According to HSE06, substitutional mercury on the gallium site (Hg_{Ga}) in cubic GaP (charge 0, spin 1/2, about Cs symmetry, nucleus: Ga with 4 P at 2.33 to 2.37 Å, 2.33 Å from the atom with the most spin) (remark: probably depends on the cell's size; sensitive to the k-mesh; the isotropic part lacks core polarization) has a gallium-69 contact hyperfine constant of -35.0 MHz and a dipolar hyperfine coupling T(⁶⁹Ga) (A∥ = A_iso + 2T) of -1.06 MHz.
According to PBEsol on HSE06 geometries, a complex of substitutional calcium on the gallium site and substitutional sulfur on the nitrogen site (Ca_{Ga}–S_{N}) in wurtzite GaN (space group P63mc, No. 186) (charge +1, spin 1/2, about Cs symmetry, nucleus: Ga with 4 N at 1.93 to 1.95 Å, 3.34 Å from the atom with the most spin) (remark: the isotropic part lacks core polarization) has a gallium-69 contact hyperfine constant of -13.5 MHz and a dipolar hyperfine coupling T(⁶⁹Ga) (A∥ = A_iso + 2T) of 0.52 MHz.
At the r2SCAN on HSE06 geometries level, substitutional iridium on the gallium site (Ir_{Ga}) in zinc-blende GaAs (space group F-43m, No. 216) (charge 0, spin 1, about Cs symmetry, nucleus: Ga with 4 As at 2.45 to 2.47 Å, 4.04 Å from the atom with the most spin, mean of 3 alike) (remark: the ground state is unsure; the isotropic part lacks core polarization; in a test radical the isotropic part was over 25% off the all-electron value) shows a gallium-69 contact hyperfine constant of 82.2 MHz and a dipolar hyperfine coupling T(⁶⁹Ga) (A∥ = A_iso + 2T) of 3.54 MHz.
According to PBEsol on HSE06 geometries, a complex of substitutional beryllium on the gallium site and substitutional titanium on the gallium site (Be_{Ga}–Ti_{Ga}) in beta-Ga2O3 (space group C2/m, No. 12) (charge +1, spin 1/2, on the Ga site with 4 O at a mean 1.84 Å and the Ga site with 6 O at a mean 2.00 Å, about Cs symmetry, nucleus: Ga with 6 O at 1.91 to 2.10 Å, 2.1 Å from the atom with the most spin, mean of 2 alike) (remark: the isotropic part lacks core polarization) has a gallium-69 contact hyperfine constant of -51.1 MHz and a dipolar hyperfine coupling T(⁶⁹Ga) (A∥ = A_iso + 2T) of -0.88 MHz.